Within LAK on r²SCAN geometries, an O atom (bonded to 4 In; 2.85 Å from the defect) at interstitial H (charge +1; as a hydroxyl; nearest metals Zn at 2.4 Å, Zn at 2.4 Å, In at 2.6 Å, Zn at 2.8 Å and Zn at 2.9 Å) in amorphous In-Ga-Zn oxide (In:Ga:Zn = 3:1:1) (remark: such values missed their lab check; a learned potential made the glass) is found to have a quadrupole coupling C_Q of ¹⁷O of 2.46 MHz.
An O atom (bonded to 3 In and 1 Zn at 1.92 to 2.33 Å) in amorphous In-Ga-Zn oxide (In:Ga:Zn = 5:1:6) (defect-free, quenched sample 4) was studied in r²SCAN with semicore states (remark: such values missed their lab check; a learned potential made the glass), where its quadrupole coupling C_Q of ¹⁷O equals -2.27 MHz.
Within r²SCAN with semicore states, an O atom (bonded to 3 In and 1 Ga at 1.85 to 2.57 Å) in amorphous In-Ga oxide (In:Ga = 3:1) (defect-free, quenched sample 4) (remark: such values missed their lab check; a learned potential made the glass) is found to have a quadrupole coupling C_Q of ¹⁷O of 2.46 MHz.
An O atom (bonded to 2 In and 1 Zn; 1.67 Å from the defect) at interstitial H (charge +1; as a hydroxyl; nearest metals Zn at 2.3 Å, Zn at 2.3 Å, In at 2.6 Å, In at 2.9 Å and In at 3.0 Å) in In-Ga-Zn oxide (amorphous, 3:1:2 metal atomic ratio) was studied in LAK on r²SCAN geometries (remark: such values missed their lab check; a learned potential made the glass), where its quadrupole coupling C_Q of ¹⁷O equals 4.08 MHz.
Within r²SCAN, an O atom (bonded to 1 In and 2 Ga; 3.22 Å from the defect) at an O vacancy (charge 0; the missing O was bonded to 2 In and 1 Ga; nearest metals In at 1.9 Å, In at 1.9 Å, Ga at 3.0 Å, In at 3.1 Å and Ga at 3.5 Å) in non-crystalline InGaZnO4 (remark: such values missed their lab check; a learned potential made the glass) is found to have a quadrupole coupling C_Q of ¹⁷O of 5.70 MHz and a field-gradient asymmetry η of 0.22.
Within HSE06 on r²SCAN geometries, an O atom (bonded to 2 Ga and 1 Zn; 2.88 Å from the defect) at an O vacancy holding one H (charge +1; as H on metal; the missing O was bonded to 2 Ga and 2 Zn; nearest metals Ga at 1.8 Å, Zn at 2.1 Å, Ga at 2.4 Å, Zn at 2.6 Å and Ga at 3.4 Å) in amorphous Ga-Zn oxide (Ga:Zn = 2:1) (remark: such values missed their lab check; a learned potential made the glass) is found to have a quadrupole coupling C_Q of ¹⁷O of 6.05 MHz.
An O atom (bonded to 4 Ga at 1.94 to 2.13 Å) in non-crystalline Ga2O3 (pristine, quenched model 4) was studied in LAK on r²SCAN geometries (remark: such values missed their lab check; a learned potential made the glass), where its quadrupole coupling C_Q of ¹⁷O equals -2.98 MHz.
An O atom (bonded to 1 Ga and 2 Zn; 3.23 Å from the defect) at an O vacancy holding one H (charge +1; as H on metal; the missing O was bonded to 1 In, 1 Ga and 1 Zn; nearest metals Ga at 1.9 Å, Zn at 2.3 Å, In at 2.6 Å, Zn at 3.0 Å and In at 3.5 Å) in In-Ga-Zn oxide (amorphous, 4:2:3 metal atomic ratio) was studied in LAK on r²SCAN geometries (remark: such values missed their lab check; a learned potential made the glass), where its quadrupole coupling C_Q of ¹⁷O equals 4.05 MHz.
An O atom (bonded to 1 In and 4 Zn at 1.97 to 2.29 Å) in amorphous In-Zn mixed oxide with a molar In-to-Zn ratio of 1:5 (pristine, quenched model 2) was studied in HSE06 on r²SCAN geometries (remark: such values missed their lab check; a learned potential made the glass), where its quadrupole coupling C_Q of ¹⁷O equals -1.77 MHz.
An O atom (bonded to 4 In at 2.06 to 2.28 Å) in amorphous In-Ga-Zn oxide (In:Ga:Zn = 4:1:1) (defect-free, quenched sample 2) was studied in r²SCAN (remark: such values missed their lab check; a learned potential made the glass; the sign means little, as η is near 1), where its quadrupole coupling C_Q of ¹⁷O equals 2.49 MHz and its field-gradient asymmetry η equals 0.90.
Within HSE06 on r²SCAN geometries, an O atom (bonded to 1 In and 2 Ga; 2.67 Å from the defect) at interstitial H (charge +1; as a hydroxyl; nearest metals Ga at 2.5 Å, Ga at 2.6 Å, In at 2.9 Å, In at 3.3 Å and Zn at 3.5 Å) in In-Ga-Zn oxide (amorphous, 1:3:2 metal atomic ratio) (remark: such values missed their lab check; a learned potential made the glass) is found to have a quadrupole coupling C_Q of ¹⁷O of 4.24 MHz.
An O atom (bonded to 4 In; 2.96 Å from the defect) at interstitial H (charge +1; as a hydroxyl; nearest metals In at 2.4 Å, In at 2.4 Å, In at 2.8 Å, In at 2.9 Å and In at 3.3 Å) in amorphous In2O3 was studied in LAK on r²SCAN geometries (remark: such values missed their lab check; a learned potential made the glass), where its quadrupole coupling C_Q of ¹⁷O equals 4.07 MHz.
An O atom (neighbours Ga at 1.81 Å (which has 3 O), Ga at 1.88 Å (5 O), In at 2.12 Å (5 O); 2.1 Å from the defect) at an O vacancy holding one H (charge -1; as H on metal; the missing O was bonded to 1 In, 2 Ga and 1 Zn; nearest metals Ga at 1.3 Å, In at 1.7 Å, Zn at 2.7 Å, Ga at 3.1 Å and Zn at 3.3 Å) in In-Ga-Zn oxide (amorphous, 2:1:3 metal atomic ratio) was studied in HSE06 on r²SCAN geometries (remark: such values missed their lab check; a learned potential made the glass; metals trap two of the electrons, and in HSE06 such forms are almost never as stable as charge +1), where its quadrupole coupling C_Q of ¹⁷O equals 5.26 MHz and its field-gradient asymmetry η equals 0.28.
Within HSE06 on r²SCAN geometries, an O atom (bonded to 2 Ga and 1 Zn; 2.84 Å from the defect) at an O vacancy holding one H (charge -1; as H on metal; the missing O was bonded to 3 Ga; nearest metals Ga at 1.8 Å, Ga at 1.9 Å, Ga at 2.3 Å, Zn at 3.1 Å and Zn at 3.2 Å) in amorphous Ga-Zn mixed oxide with a molar Ga-to-Zn ratio of 1:1 (remark: such values missed their lab check; a learned potential made the glass; metals trap two of the electrons, and in HSE06 such forms are almost never as stable as charge +1) is found to have a quadrupole coupling C_Q of ¹⁷O of 5.96 MHz.
An O atom (bonded to 1 In and 2 Zn; 2.92 Å from the defect) at an O vacancy holding one H (charge -1; as H on metal; the missing O was bonded to 1 Ga and 3 Zn; nearest metals Zn at 1.7 Å, Zn at 1.8 Å, Zn at 2.3 Å, Ga at 2.8 Å and In at 3.5 Å) in In-Ga-Zn oxide (amorphous, 1:2:1 metal atomic ratio) was studied in r²SCAN (remark: such values missed their lab check; a learned potential made the glass; metals trap two of the electrons, and in HSE06 such forms are almost never as stable as charge +1), where its quadrupole coupling C_Q of ¹⁷O equals 3.88 MHz and its field-gradient asymmetry η equals 0.47.
An O atom (bonded to 2 In and 1 Ga; 3.43 Å from the defect) at an O vacancy (charge +2; the missing O was bonded to 4 In; nearest metals In at 2.1 Å, In at 2.2 Å, In at 2.5 Å, In at 2.7 Å and Ga at 3.7 Å) in amorphous In-Ga oxide (In:Ga = 1:1) was studied in LAK on r²SCAN geometries (remark: such values missed their lab check; a learned potential made the glass), where its quadrupole coupling C_Q of ¹⁷O equals 4.35 MHz.
Within r²SCAN, an O atom (bonded to 2 In and 2 Ga at 1.87 to 2.39 Å) in In-Ga-Zn oxide (amorphous, 3:2:1 metal atomic ratio) (pristine, quenched model 1) (remark: such values missed their lab check; a learned potential made the glass) is found to have a quadrupole coupling C_Q of ¹⁷O of 2.48 MHz and a field-gradient asymmetry η of 0.81.
An O atom (bonded to 3 In and 1 Ga at 1.92 to 2.27 Å) in amorphous In-Ga-Zn oxide (In:Ga:Zn = 2:1:1) (defect-free, quenched sample 5) was studied in r²SCAN (remark: such values missed their lab check; a learned potential made the glass), where its quadrupole coupling C_Q of ¹⁷O equals 3.71 MHz and its field-gradient asymmetry η equals 0.14.
An O atom (bonded to 2 In and 1 Zn; 3.86 Å from the defect) at interstitial H (charge -1; as a hydroxyl; nearest metals In at 2.5 Å, In at 2.8 Å, In at 2.8 Å, In at 3.1 Å and In at 3.4 Å) in amorphous In-Zn mixed oxide with a molar In-to-Zn ratio of 2:1 was studied in LAK on r²SCAN geometries (remark: such values missed their lab check; a learned potential made the glass; metals trap two of the electrons, and in HSE06 such forms are almost never as stable as charge +1; includes a lasting rearrangement of the glass), where its quadrupole coupling C_Q of ¹⁷O equals 4.66 MHz.
An O atom (bonded to 2 Ga and 1 Zn at 1.79 to 2.12 Å) in In-Ga-Zn oxide (amorphous, 1:3:6 metal atomic ratio) (pristine, quenched model 3) was studied in LAK on r²SCAN geometries (remark: such values missed their lab check; a learned potential made the glass), where its quadrupole coupling C_Q of ¹⁷O equals -4.47 MHz.
Within HSE06 on r²SCAN geometries, an O atom (bonded to 1 Ga and 3 Zn; 3.67 Å from the defect) at an O vacancy (charge +2; the missing O was bonded to 4 Zn; nearest metals Zn at 2.4 Å, Zn at 2.5 Å, Zn at 2.5 Å, Zn at 2.7 Å and Zn at 3.6 Å) in amorphous Ga-Zn mixed oxide with a molar Ga-to-Zn ratio of 1:5 (remark: such values missed their lab check; a learned potential made the glass) is found to have a quadrupole coupling C_Q of ¹⁷O of -2.61 MHz.
An O atom (bonded to 1 In and 3 Zn; 2.71 Å from the defect) at interstitial H (charge -1; as a hydroxyl; nearest metals Zn at 2.5 Å, Zn at 2.5 Å, In at 2.5 Å, Zn at 2.6 Å and Zn at 2.8 Å) in amorphous In-Zn mixed oxide with a molar In-to-Zn ratio of 1:2 was studied in r²SCAN (remark: such values missed their lab check; a learned potential made the glass; metals trap two of the electrons, and in HSE06 such forms are almost never as stable as charge +1), where its quadrupole coupling C_Q of ¹⁷O equals -1.89 MHz and its field-gradient asymmetry η equals 0.37.
An O atom (bonded to 1 Ga and 3 Zn at 1.89 to 2.12 Å) in In-Ga-Zn oxide (amorphous, 1:4:1 metal atomic ratio) (pristine, quenched model 1) was studied in LAK on r²SCAN geometries (remark: such values missed their lab check; a learned potential made the glass), where its quadrupole coupling C_Q of ¹⁷O equals -1.73 MHz.
Within LAK on r²SCAN geometries, an O atom (bonded to 2 In and 2 Zn; 3.86 Å from the defect) at interstitial H (charge +1; as a hydroxyl; nearest metals Zn at 2.4 Å, In at 2.5 Å, In at 2.8 Å, In at 3.0 Å and In at 3.1 Å) in In-Ga-Zn oxide (amorphous, 5:1:3 metal atomic ratio) (remark: such values missed their lab check; a learned potential made the glass) is found to have a quadrupole coupling C_Q of ¹⁷O of -1.24 MHz.
Within r²SCAN, an O atom (bonded to 3 Ga at 1.88 to 1.92 Å) in amorphous In-Ga mixed oxide with a molar In-to-Ga ratio of 1:2 (pristine, quenched model 2) (remark: such values missed their lab check; a learned potential made the glass) is found to have a quadrupole coupling C_Q of ¹⁷O of 6.11 MHz and a field-gradient asymmetry η of 0.22.
An O atom (bonded to 2 In, 1 Ga and 1 Zn at 1.82 to 2.57 Å) in In-Ga-Zn oxide (amorphous, 1:1:4 metal atomic ratio) (pristine, quenched model 4) was studied in HSE06 on r²SCAN geometries (remark: such values missed their lab check; a learned potential made the glass), where its quadrupole coupling C_Q of ¹⁷O equals 3.76 MHz.
An O atom (bonded to 3 In and 1 Zn; 3.78 Å from the defect) at an O vacancy (charge 0; the missing O was bonded to 3 In; nearest metals In at 1.8 Å, In at 1.9 Å, In at 2.7 Å, Zn at 3.0 Å and Zn at 3.3 Å) in amorphous In-Zn oxide (In:Zn = 1:1) was studied in r²SCAN (remark: such values missed their lab check; a learned potential made the glass), where its quadrupole coupling C_Q of ¹⁷O equals -2.52 MHz and its field-gradient asymmetry η equals 0.77.
Within HSE06 on r²SCAN geometries, an O atom (bonded to 1 In, 1 Ga and 2 Zn at 1.83 to 2.22 Å) in amorphous In-Ga-Zn oxide (In:Ga:Zn = 1:1:2) (defect-free, quenched sample 5) (remark: such values missed their lab check; a learned potential made the glass) is found to have a quadrupole coupling C_Q of ¹⁷O of -3.14 MHz.
Within HSE06 on r²SCAN geometries, an O atom (bonded to 3 In and 1 Zn; 3.10 Å from the defect) at an O vacancy holding one H (charge -1; as H on metal; the missing O was bonded to 3 In; nearest metals In at 2.1 Å, In at 2.1 Å, In at 2.2 Å, Ga at 3.3 Å and In at 3.3 Å) in In-Ga-Zn oxide (amorphous, 2:1:2 metal atomic ratio) (remark: such values missed their lab check; a learned potential made the glass; metals trap two of the electrons, and in HSE06 such forms are almost never as stable as charge +1) is found to have a quadrupole coupling C_Q of ¹⁷O of -2.44 MHz.
An O atom (bonded to 4 In; 3.06 Å from the defect) at interstitial H (charge -1; as a hydroxyl; nearest metals In at 2.7 Å, In at 2.8 Å, In at 2.8 Å, In at 2.8 Å and In at 2.9 Å) in amorphous In-Zn mixed oxide with a molar In-to-Zn ratio of 5:1 was studied in HSE06 on r²SCAN geometries (remark: such values missed their lab check; a learned potential made the glass; metals trap two of the electrons, and in HSE06 such forms are almost never as stable as charge +1; includes a lasting rearrangement of the glass), where its quadrupole coupling C_Q of ¹⁷O equals -1.23 MHz.
Within LAK on r²SCAN geometries, an O atom (bonded to 2 In and 1 Zn; 3.36 Å from the defect) at an O vacancy holding one H (charge -1; as H on metal; the missing O was bonded to 3 In; nearest metals In at 2.1 Å, In at 2.1 Å, In at 3.1 Å, In at 3.6 Å and Ga at 3.7 Å) in amorphous In-Ga-Zn oxide (In:Ga:Zn = 10:1:1) (remark: such values missed their lab check; a learned potential made the glass; it may ionize in a larger cell; metals trap two of the electrons, and in HSE06 such forms are almost never as stable as charge +1; includes a lasting rearrangement of the glass) is found to have a quadrupole coupling C_Q of ¹⁷O of 4.14 MHz.